Crystal; Space group; Case; Theory; Result
trigonal CsSnSbBr6; P312; -; r²SCAN; B0 10 GPa
rock-salt HfB; -; -; HSE; D(E) averaged from about 0.4 eV below to about 0.4 eV above EF 0.454 states/eV per atom
monoclinic CdHgZn2S3Se; Cm; -; Stillinger-Weber (force field); B0 71 GPa
Ta2Nb5; -; thin (0001)-oriented layer, about 13 Å thick ({111} on the underlying cubic axes), with Ti for the outermost Ta; GGA-PBEsol; D(E) averaged from about 0.2 eV below to about 0.2 eV above EF 1.474 states/eV per atom